Simulation summary

When cubic K3PoF (Pm-3m, No. 221) is calculated with r²SCAN+rVV10, the C11 is 46.4 GPa, the C12 is 11.5 GPa and the C44 is 15.0 GPa.

When tetragonal Ca2Pd4InSn3 (P-4m2, No. 115) is calculated with r2SCAN, the C11 is 104 GPa, the C12 is 59.5 GPa, the C13 is 83.0 GPa, the C33 is 121 GPa, the C44 is 13.8 GPa and the C66 is 19.8 GPa.

We ran r²SCAN+rVV10 on orthorhombic Na2PbBr4 (Cmmm, No. 65) and found that its C44 is 8.5 GPa, its C55 is 11.6 GPa and its C66 is 7.1 GPa.

We ran r²SCAN+U on triclinic CaCr2(P2O7)2 (P1, No. 1) and found that its C24 is 1.8 GPa, its C25 is 8.9 GPa, its C26 is 23.3 GPa, its C34 is 19.1 GPa, its C35 is 13.0 GPa and its C36 is -15.1 GPa.

We ran r2SCAN on orthorhombic MoCrNiRu (Pmmm, No. 47) and found that its C11 is 281 GPa, its C12 is 189 GPa, its C13 is 162 GPa, its C22 is 340 GPa, its C23 is 221 GPa and its C33 is 400 GPa.

We ran r²SCAN+U on monoclinic FeAlO(PO4) (P21/c, No. 14) and found that its C11 is 161 GPa, its C12 is 60.2 GPa, its C13 is 76.6 GPa, its C22 is 148 GPa, its C23 is 52.0 GPa and its C33 is 138 GPa.

We ran r²SCAN+rVV10 on monoclinic PtIrTe4 (P2/m, No. 10) and found that its C44 is 49.7 GPa, its C55 is 29.0 GPa, its C66 is 28.7 GPa, its C15 is 2.3 GPa, its C25 is -11.0 GPa and its C35 is 13.4 GPa.

We ran r²SCAN+rVV10 on Ta2RhSe6 (C2/m) and found that its C46 is 15.0 GPa.